DFT results

gaseous MnCp(C2Me2)(CO)⁺, doublet, cation of: (2-butyne)(carbonyl)(cyclopentadienyl)manganese by ωB97X-D3(BJ) (remark: a ground state's spin is unsure) → zero-point energy 4.970 eV
gaseous NbCl4(NEtMe), name: tetrachloro(ethylmethylamido)niobium by ωB97X-D3(BJ) → zero-point energy 3.187 eV
gaseous Co(CO)2(NO)(NH3)⁻, doublet, in loosely held pieces, anion of: amminedicarbonyl(nitrosyl)cobalt by ωB97X-D3(BJ) → zero-point energy 1.592 eV
gaseous PdMe2(PMe3)⁻, doublet, anion of: dimethyl(trimethylphosphine)palladium by ωB97X-D3(BJ) → zero-point energy 4.988 eV
gaseous PtF(acac), name: (acetylacetonato)fluoroplatinum by ωB97X-D3(BJ) → zero-point energy 3.166 eV
gaseous LaH(OEt)2⁻, doublet, anion of: diethoxohydridolanthanum by ωB97X-D3(BJ) → zero-point energy 3.869 eV
gaseous LaCp2Br⁻, doublet, anion of: bromobis(cyclopentadienyl)lanthanum by ωB97X-D3(BJ) → zero-point energy 4.556 eV
gaseous TeH(NHtBu), name: (tert-butylamido)hydridotellurium by ωB97X-D3(BJ) → zero-point energy 3.971 eV